Computed values

Crystal	Symmetry	Theory	Computed lowest direct bandgap [eV]
orthorhombic NaCa2ScO4 (sodium calcium scandium oxide)	Fmm2	DFT-HSE06	5.64